First-principles data

r2SCAN+rVV10 with HSE06 band edges predicts that the NiGe(101) (Pnma)/Sr4P2O(110) (I4/mmm) interface (remark: this method failed a lab check: a barrier's change between two metals on one substrate) has an n-type SBH of 1.38 eV and a p-type SBH of 0.522 eV.
r2SCAN+rVV10 with HSE06 band edges predicts that the ScPt3(100) (Pm-3m)/BeO(10-10) (P6_3mc) interface (remark: this method failed a lab check: a barrier's change between two metals on one substrate) has an n-type SBH of 5.12 eV and a p-type SBH of 4.47 eV.
r2SCAN+rVV10 gives P-3m1 TiTe2(0001) on Fm-3m NaF(100) a minimum distance across the interface d_min of 3.29 angstrom and an interface dipole potential of 0.410 eV.
hybrid DFT (HSE06) predicts that BeSnAsP [Cc, No. 9] has a HSE06 conduction-band complexity factor of 3.4, a HSE06 electron effective mass along the lightest direction of 0.24 m₀, a HSE06 electron effective mass along the heaviest direction of 1.90 m₀, a smallest HSE06 direct gap between the first and second conduction bands near the band edge of 0.05 eV, an assured Fermi surface complexity factor for electrons from HSE06 of 3.4 and an assured DOS mass m_d* for electrons from HSE06 of 0.78 m₀.
r2SCAN with HSE06 band edges predicts that AlTl on amorphous Al2O3 (remark: a learned potential made the glass; doubtful) has a p-type SBH of 4.73 eV.
DFT (r2SCAN) gives the Si(100)–HfSi2 interface, with interfacial Ga an interface energy per unit area of 1.05 J/m².
an estimate of the branch point (r2SCAN+rVV10) predicts that chalcopyrite BeSiAs2 has a charge neutrality level above the VBM of 0.19 eV.
DFT (r2SCAN) predicts that the GaSb(100)–Tm interface has an interface energy per unit area of -2.47 J/m².
r2SCAN+rVV10 gives Fm-3m NaBr(100) on P4/nmm BiOF(001) a work of separation of 0.345 J/m², a minimum distance across the interface d_min of 2.31 angstrom and an interface dipole potential of 0.288 eV.
r2SCAN+rVV10 with HSE06 band edges gives monolayer PtSSe stacked on monolayer HfSe2 a conduction band offset E_c(PtSSe) − E_c(HfSe2) of 0.828 eV.
DFT (r2SCAN) predicts that cobalt monotelluride [P6_3/mmc, No. 194] has a net magnetic moment μ of 0.00 μB per atom.
r2SCAN+rVV10 predicts that Cu(111) (Fm-3m)/CaB2O4(101) (Pbcn) (remark: this method failed a lab check: work of separation) has a work of separation of 0.715 J/m².
DFT (r2SCAN) predicts that the MgZr4O9 (3 1 1) surface [C2/m, No. 12] has a surface energy per unit area of 1.08 J/m².
a dielectric-dependent hybrid+SOC predicts that the KxAg1−xNbO3 (x = 0.5)–NaTaxNb1−xO3 (x = 0.25) heterointerface on a (001) SrTiO3 substrate has a valence band offset E_v(K0.5Ag0.5NbO3) − E_v(NaTa0.25Nb0.75O3) of 0.660 eV, a calculated E_g(K0.5Ag0.5NbO3) of 2.59 eV and a calculated E_g(NaTa0.25Nb0.75O3) of 3.61 eV.
r2SCAN+rVV10 predicts that Imm2 Cu2SnTe3(010) on Fm-3m TaN(100) has a work of separation of 0.949 J/m², a minimum distance across the interface d_min of 2.79 angstrom and a ΔΦ (Cu2SnTe3 relative to TaN) of 1.50 eV.
r2SCAN+rVV10 with HSE06 band edges gives InP(110) (F-43m) on top of BN(110) (F-43m) a valence band offset E_v(InP) − E_v(BN) of 1.78 eV and a conduction band offset E_c(InP) − E_c(BN) of -2.63 eV.
r2SCAN+rVV10 with HSE06 band edges gives the ZrSi2(010) (Cmcm)/FeP2(101) (Pnnm) interface (remark: this method failed a lab check: a barrier's change between two metals on one substrate) an n-type SBH of 0.874 eV and a p-type SBH of 0.740 eV.
r2SCAN+rVV10 gives monolayer SnSe2 stacked on monolayer MoS2 an interlayer binding energy of 15.2 meV/Å^2, an interlayer distance d of 3.44 angstrom and an interface dipole energy of -0.0368 eV.
r2SCAN with hybrid band edges predicts that 4H-SiC with an a-Ta0.8Hf0.2O2.4 overlayer (remark: a learned potential made the glass) has a valence band offset E_v(4H-SiC) − E_v(Ta0.8Hf0.2O2.4) of 2.17 eV.
r2SCAN+rVV10 with HSE06 band edges predicts that Pbcn AlTaO4(010) on P42/mnm SnO2(110) has a valence band offset E_v(AlTaO4) − E_v(SnO2) of 1.87 eV and a conduction band offset E_c(AlTaO4) − E_c(SnO2) of 4.00 eV.
r2SCAN+rVV10 with HSE06 band edges predicts that CuAlTe2(001) (I-42d) on top of Ba2In2O5(100) (Ima2) has a valence band offset E_v(CuAlTe2) − E_v(Ba2In2O5) of 1.25 eV and a conduction band offset E_c(CuAlTe2) − E_c(Ba2In2O5) of 1.18 eV.
r2SCAN+rVV10 gives BaAgP(10-10) (P6_3/mmc)/ScNiSb(110) (F-43m), lattice match 2 a work of separation of 1.19 J/m², a minimum distance across the interface d_min of 2.53 angstrom and an interface dipole potential of -0.464 eV.
HSE06+SOC gives the Al0.8125Ga0.1875As0.8125P0.1875–Al0.5Ga0.5As0.9375P0.0625 heterointerface on a (001) GaAs substrate a conduction band offset E_c(Al0.5Ga0.5As0.9375P0.0625) − E_c(Al0.8125Ga0.1875As0.8125P0.1875) of 0.225 eV, a valence band offset E_v(Al0.8125Ga0.1875As0.8125P0.1875) − E_v(Al0.5Ga0.5As0.9375P0.0625) of -0.220 eV, a calculated E_g(Al0.8125Ga0.1875As0.8125P0.1875) of 1.95 eV and a calculated E_g(Al0.5Ga0.5As0.9375P0.0625) of 1.95 eV.
r2SCAN+rVV10 predicts that Re(10-10) (P6_3/mmc)/DyCl3(010) (Cmcm) has a minimum distance across the interface d_min of 2.64 angstrom and an interface dipole potential of 0.811 eV.